compound; space group; system; method; remark; result
reaction Mo((CH3)3CN)2(NH3)* → Mo((CH3)3CN)(NH3)* + (CH3)3CN* on Mo/N-terminated β-Mo2N(001); -; -; optB88-vdW//rev-vdW-DF2; "this method puts whole depositions too far uphill; the program warned about an electronic state"; reaction energy E_rxn, non-interacting separate adsorbates 0.58 eV
dissociation of adsorbed Ti(NH3)Br3 into adsorbed Ti(NH2)Br3 and H on the N/Ti-terminated TiN(100) surface; -; -; harmonic transition-state theory on r2SCAN+rVV10//rev-vdW-DF2; the same calculation in rev-vdW-DF2 missed its lab check on barriers; "200 °C forward rate constant, log10(k/s⁻¹) 7.3; 300 °C forward rate constant, log10(k/s⁻¹) 8.1; 400 °C forward rate constant, log10(k/s⁻¹) 8.7; lg(k_rev/s⁻¹) at 300 °C, site-normalised, unit coverages 1.3"
the gas-phase dissociative ionization e⁻ + Zn(SMe)2 → Zn(SMe) + SMe⁺ + 2 e⁻; -; -; PBE0-D3(BJ)//ωB97X-D3(BJ); not checked against measurements; thermodynamic energy threshold E_thr at 0 K 12.32 eV
gas-phase reaction Sc(OtBu)3 + H2O → Sc(OH)(OtBu)2 + tBuOH; -; -; PBE0-D3(BJ); not checked against measurements; "molar enthalpy of reaction, Δ_rH_m, at 298 K 11.4 kJ mol⁻¹; entropy of reaction, ΔS_rxn (T = 298 K, P = 1 bar) 20 J/(mol K)"
HfO2 (amorphous); -; one H2 molecule, at one supercell's bottleneck, ringed by 4 Hf and 4 O atoms and centred 1.8 Å from the nearest atom of the empty host, with a closest H–O contact of 1.74 Å; PBE0-D3(BJ) on r2SCAN+rVV10 geometries; "not checked against measurements; a learned potential made the glass; for the intact gas, which may also react with the glass"; "Ea for permeation (highest transition state on the easiest route through the glass vs. the free gas) 1.44 eV; activation energy for diffusion, from the most stable site to the top of the easiest path through the glass 1.52 eV"
ZrSe2(1L)/In2S3(1L) stack (polar In2S3, α-In2Se3 prototype); -; (1×1)/(1×1) cell, lattice mismatch taken up by the polar layer, its dipole and fourfold-coordinated side facing ZrSe2; optB86b-vdW; not checked against measurements; "interlayer E_bind 21.21 meV Å⁻²; vertical separation between the closest atomic planes of neighboring layers 2.970 angstrom"
elementary step BHN(C(CH3)(NCH3))(CH3)* → BN(C(CH3)(NCH3))(CH3)* + H* on the (111) surface of rhodium; -; -; RPBE//rev-vdW-DF2; -; forward activation barrier from the adsorbed reactant 0.08 eV
Cl on the Al site at the Σ5 (310)[001] symmetric tilt grain boundary of L1_2 Al3Sc; -; with 0.95 solute atoms per square nanometre; LAK + Landauer transport; "the same calculation in r2SCAN missed its lab check on pure metals' clean boundaries; may not be converged"; "added area-specific resistance vs. the undoped boundary -0.010 fΩ m²; resistance-area product 1.80 fΩ m²; mean electron reflection probability 50.9 %; area-normalized Landauer conductance 0.2835 ×10¹⁵ S/m²"
OSiO(ads) → SiO(ads) + O(ads) on Si-terminated TaSi2(10-12); -; -; harmonic transition-state theory on rev-vdW-DF2; this method missed its lab check on barriers; "200 °C forward rate constant, log10(k/s⁻¹) 7.5; 300 °C forward rate constant, log10(k/s⁻¹) 8.4; 400 °C forward rate constant, log10(k/s⁻¹) 9.1"
hydrogen-passivated Si0.5Ge0.5(100)-2×1 surface with a single H bonded to every dimer atom; -; "etch step (*Ge)(*Si)Si(OH)2 + H2O(g) → (*Ge)Si(OH)3 + *SiH (H2O breaking the Si-Si back bond; once the site has reacted with 1 H2O), at the Si that starts bonded to O at 1.64, O at 1.65, Si at 2.36 and Ge at 2.41 Å, whose 2.36 Å bond breaks, 1.22 nm² cell"; HSE06-D3(BJ)//r2SCAN+rVV10 with a ωB97M-V cluster correction; "not checked against measurements; one random arrangement of the alloy"; "pre-reaction adsorption energy (negative = favorable) -0.44 eV; energy of reaction (infinitely separated reactants to product) -1.02 eV"
silicon–nickel neutral-atom pair in isolation; -; state: lowest found, energy reference: free atoms; scalar-relativistic ωB97M-V; not checked against measurements; "V(r = 1.1 Å) 31.20 eV; V(r = 1.2 Å) 18.77 eV; V(r = 1.3 Å) 10.88 eV; V(r = 1.4 Å) 5.655 eV; V(r = 1.5 Å) 2.273 eV; V(r = 1.6 Å) 0.125 eV"
F atom elimination from CF2Br upon gas-phase electron capture to leave the CFBr⁻ anion; -; -; CCSD(T)//ωB97X-D3(BJ); not checked against measurements; thermodynamic energy threshold E_thr at 0 K 2.67 eV
the midpoint of the slip by 1/3[1-100] on (0001) in a random hcp Ru0.833Mo0.167 alloy; -; without segregation; RPBE on r2SCAN geometries; not checked against measurements; GSFE 750 mJ/m²
amorphous In3GaZn2O8 capped with amorphous HfO2; -; "Zn atom (bonded to 4 O at 1.96 to 2.02 Å; 2.2 Å from the defect's centre; 1.5 Å into the amorphous In3GaZn2O8 from the interface) at an O vacancy (charge +2; 1.6 Å into the amorphous In3GaZn2O8 from the interface) in a stack"; PBEsol ΔSCF on HSE06 geometries; "atoms' shifts narrowly missed their lab check; one small model of the interface; includes a wider rearrangement of the stack"; "XPS binding-energy shift of Zn 2p from the same atom's defect-free value 0.65 eV; Zn 2p chemical shift due to initial-state effects, relative to the same atom in the defect-free system 0.79 eV; final-state term of ΔEB(Zn 2p) relative to the same atom in the defect-free model -0.14 eV"
borophosphosilicate glass with three B and two P to 14 Si (modelled as Si28B6P4O75); -; reaction B-O + HCl → B-Cl + H-O of one molecule with one B-O bond, at one 1.37 Å bond picked for a low transition state, with the attacked B bonded to 3 O, and the leaving O to 1 B and 1 Si at an angle of 127° to the bond; r2SCAN+rVV10; "not checked against measurements; the glass is a bond-switching model"; ΔE(free molecule + empty glass → pre-reaction complex) -0.25 eV
zinc-blende BP; F-43m; In on B's site, neutral; HSE; from a small supercell, whose images affect the defect strongly; In self-force constant (same in all directions) 20.4 eV/Å²